DFT results

non-crystalline HfO₂-SrO (molar ratio 58:42) | r2SCAN with HSE06's shift (remark: a learned potential made the glass) | theoretical Tauc-plot optical bandgap: 5.43 eV | n(633 nm): 1.925
non-crystalline Hf₀.₅Y₀.₅O₀.₇₇N₀.₆₅ | r2SCAN meta-GGA (remark: a learned potential made the glass) | dielectric constant κ (static): 23.1
amorphous Si65B35 oxide | r2SCAN+rVV10 (remark: a learned potential made the glass) | ρ: 2.078 g cm⁻³ | E-modulus: 44.0 GPa | avg. CN of cations: 3.65 | mean bond length ⟨d⟩: 1.546 angstrom | formation energy per atom: -2.83 eV per atom
amorphous Ta54Ge46 oxide | r2SCAN+rVV10 (remark: a learned potential made the glass) | ρ: 5.926 g cm⁻³ | E-modulus: 70.9 GPa | avg. CN of cations: 4.93 | mean bond length ⟨d⟩: 1.871 angstrom | formation energy per atom: -2.47 eV per atom
non-crystalline SiO₂-B₂O₃-TiO₂ (molar ratio 66.7:19:14.3) | r2SCAN+rVV10 (remark: a learned potential made the glass) | ρ: 2.214 g cm⁻³ | E-modulus: 46.0 GPa | avg. CN of cations: 3.69 | mean bond length ⟨d⟩: 1.581 angstrom | formation energy per atom: -2.86 eV per atom
non-crystalline B₂O₃-SiO₂-TiO₂ (molar ratio 37:42.5:20.5) | r2SCAN meta-GGA (remark: a learned potential made the glass) | dielectric constant κ (static): 4.84
amorphous Sb18Ge17Se65 | a learned potential | ρ: 4.513 g cm⁻³ | atomic number density ρ0: 31.75 atoms/nm³ | mean coordination number ⟨r⟩: 2.587
non-crystalline Hf₀.₉₁La₀.₀₉O₀.₈₂N₀.₇₆ | r2SCAN+rVV10 (remark: a learned potential made the glass) | ρ: 9.769 g cm⁻³ | E-modulus: 158 GPa | avg. CN of cations: 6.06 | mean bond length ⟨d⟩: 2.180 angstrom | formation energy per atom: -2.74 eV per atom
non-crystalline Se₅₇As₂₆In₁₇ | r2SCAN with HSE06's shift (remark: a learned potential made the glass; this method failed a lab check: Tauc gap, between like materials) | theoretical Tauc-plot optical bandgap: 1.44 eV
non-crystalline HfO₂-ZrO₂-Al₂O₃-La₂O₃ (molar ratio 60:28.9:8.3:2.8) | r2SCAN meta-GGA (remark: a learned potential made the glass) | dielectric constant κ (static): 18.7
non-crystalline HfO₂-Nb₂O₅-Ta₂O₅ (molar ratio 66.7:25.3:8) | r2SCAN with HSE06's shift (remark: a learned potential made the glass) | theoretical Tauc-plot optical bandgap: 4.46 eV | n(633 nm): 2.111
amorphous Al67Si21B12 oxide | r2SCAN with HSE06's shift (remark: a learned potential made the glass) | theoretical Tauc-plot optical bandgap: 5.97 eV | n(633 nm): 1.619
non-crystalline La₂O₃-TeO₂ (molar ratio 33.3:66.7) | r2SCAN+rVV10 (remark: a learned potential made the glass) | ρ: 5.677 g cm⁻³ | E-modulus: 50.4 GPa | avg. CN of cations: 5.56 | mean bond length ⟨d⟩: 2.326 angstrom | formation energy per atom: -2.41 eV per atom
non-crystalline Te₅₀Sb₃₉P₁₁ | r2SCAN with HSE06's shift (remark: a learned potential made the glass; this method failed a lab check: Tauc gap, between like materials) | theoretical Tauc-plot optical bandgap: 0.642 eV
non-crystalline Si₀.₂₇C₀.₂₉H₀.₄₄ (ρ = 2.104 g/cm³) | r2SCAN with HSE06's shift (remark: a learned potential made the glass; this method failed a lab check: refractive index) | n(633 nm): 2.178
amorphous Ti40Al36La24 oxide | r2SCAN+rVV10 (remark: a learned potential made the glass) | ρ: 4.416 g cm⁻³ | E-modulus: 112 GPa | avg. CN of cations: 5.67 | mean bond length ⟨d⟩: 2.089 angstrom | formation energy per atom: -3.43 eV per atom
non-crystalline Se₄₈Ge₃₅Te₁₇ | r2SCAN with HSE06's shift (remark: a learned potential made the glass) | n(1550 nm): 3.086
non-crystalline In₂O₃-doped SnO₂ (13.6 mol% In₂O₃) | r2SCAN+rVV10 (remark: a learned potential made the glass) | ρ: 6.739 g cm⁻³ | E-modulus: 128 GPa | avg. CN of cations: 5.89 | mean bond length ⟨d⟩: 2.091 angstrom | formation energy per atom: -1.76 eV per atom
amorphous Si63B37 oxynitride with 45% N | r2SCAN with HSE06's shift (remark: a learned potential made the glass) | theoretical Tauc-plot optical bandgap: 4.91 eV | n(633 nm): 1.661
non-crystalline W₆₈N₁₉Zn₁₃ | r2SCAN meta-GGA (remark: a learned potential made the glass) | ρ: 15.79 g cm⁻³ | mean coordination: 10.9 | mean bond length ⟨d⟩: 2.740 angstrom | formation energy per atom: 0.214 eV per atom
amorphous Ge43Si17Se40 | r2SCAN with HSE06's shift (remark: a learned potential made the glass) | n(1550 nm): 3.626
non-crystalline La₀.₇₇Lu₀.₂₃O₁.₂₁N₀.₂ | r2SCAN meta-GGA (remark: a learned potential made the glass) | dielectric constant κ (static): 23.0
non-crystalline Hf₀.₈₄Al₀.₁₆O₁.₀₆N₀.₅₇ | r2SCAN with HSE06's shift (remark: a learned potential made the glass) | theoretical Tauc-plot optical bandgap: 3.54 eV | n(633 nm): 2.320
amorphous Si60B40 oxynitride with 46% N | r2SCAN+rVV10 (remark: a learned potential made the glass) | ρ: 2.335 g cm⁻³ | E-modulus: 107 GPa | avg. CN of cations: 3.54 | mean bond length ⟨d⟩: 1.595 angstrom | formation energy per atom: -1.88 eV per atom
non-crystalline Se₇₆Ge₁₆As₈ | r2SCAN with HSE06's shift (remark: a learned potential made the glass; this method failed a lab check: Tauc gap, between like materials) | theoretical Tauc-plot optical bandgap: 1.69 eV
non-crystalline In₂O₃-SnO₂-GeO₂ (molar ratio 21.2:42.4:36.4) | r2SCAN meta-GGA (remark: a learned potential made the glass) | dielectric constant κ (static): 12.6
non-crystalline SnO₂-ZnO-Ga₂O₃-Al₂O₃ (molar ratio 64.4:22.6:7.9:5.1) | r2SCAN with HSE06's shift (remark: a learned potential made the glass) | n(633 nm): 2.006
amorphous Si38Ca35B27 oxynitride with 19% N | r2SCAN meta-GGA (remark: a learned potential made the glass) | dielectric constant κ (static): 7.94
non-crystalline HfO₂-TiO₂-Al₂O₃-Y₂O₃ (molar ratio 56:29.7:10.3:4) | r2SCAN meta-GGA (remark: a learned potential made the glass) | dielectric constant κ (static): 20.4
amorphous Sn71In17Al12 oxide | r2SCAN+rVV10 (remark: a learned potential made the glass) | ρ: 6.363 g cm⁻³ | E-modulus: 126 GPa | avg. CN of cations: 5.72 | mean bond length ⟨d⟩: 2.060 angstrom | formation energy per atom: -1.89 eV per atom
non-crystalline Te₆₂Ge₂₈Se₁₀ | r2SCAN with HSE06's shift (remark: a learned potential made the glass; this method failed a lab check: Tauc gap, between like materials) | theoretical Tauc-plot optical bandgap: 0.663 eV
non-crystalline SiO₂-MgO (molar ratio 53:47) | HSE06 hybrid DFT (remark: a learned potential made the glass) | theoretical E_gap (incl. tail states): 5.42 eV